First-principles data

Pb₂FeAsO₆ [Fm3̄m] / PBEsol (remark: not the ground state) / largest spin moment on one atom 3.906 μB
Na3Mg4Y [P4/mmm] / r2SCAN / lowest optical phonon at the zone centre (negative if imaginary) 42.85 cm⁻¹
Mg₂CdSn₂S₅ [R3m] / evGW0@r2SCAN / calculated band gap 0.89 eV
hcp argon [P6₃/mmc] / r2SCAN+D3(BJ) / volume 37.1 Å³/atom
Mg₄Bi₂O [I4/mmm] / mBEEF / formation energy -0.92 eV/atom
CdHfNbC [P2/m] / r2SCAN / elastic Debye temperature 353.5 K
Cd₃Mg₂Te₅ [R3m], (0001) in-plane biaxial strain of +2.4% / LAK / hole mass (harmonic mean over directions) 0.390 m_e
Mn₄NiC₂As [P6̄m2] / HSE06 / density of states within about 0.2 eV of the Fermi level 0.225 states/eV per atom / spin polarisation near the Fermi level 22.10 % / largest spin moment on one atom 3.510 μB